Formula  Space group  System  Functional  Result
Pb2NiF6  P-3m1  -  DFT-HSE06  computed band gap 5.12 eV
cubic Rb3CrTe4  I-43m  (001) biaxial strain, ε = -0.5%  DFT-r2SCAN  density 4.091 g/cm³; mean distance to the nearest neighbour 2.915 Å; shortest distance from Cr to its first shell of neighbours 2.527 Å; longest distance from Cr to its first shell of neighbours 2.527 Å; strain normal to the (001) plane 0.287 %